Simulation summary

formula & case & functional & result \\
\hline
gaseous SF3Cl⁻ & doublet, anion of: chlorotrifluorosulfur & ωB97X-D3(BJ) & Hirshfeld charge of the sulfur atom 0.25 e; minimum Hirshfeld charge on a single F atom -0.27 e; maximum Hirshfeld atomic charge q$_{max}$(F) -0.20 e; Hirshfeld charge of the chlorine atom -0.51 e; Hirshfeld spin population on the S atom 0.52; lowest integrated spin density on a single F atom (Hirshfeld partitioning) 0.07 \\
gaseous SF5 & name: sulfur pentafluoride & ωB97X-D3(BJ) & Hirshfeld charge of the sulfur atom 0.54 e; minimum Hirshfeld charge on a single F atom -0.12 e; maximum Hirshfeld atomic charge q$_{max}$(F) -0.07 e; Hirshfeld spin population on the S atom 0.49; lowest integrated spin density on a single F atom (Hirshfeld partitioning) -0.01; highest Hirshfeld atomic spin density on any F atom 0.13 \\
gaseous S(NH2)2 & name: diamidosulfur & ωB97X-D3(BJ) & Hirshfeld charge of the sulfur atom 0.04 e; Hirshfeld charge per amido ligand -0.02 e \\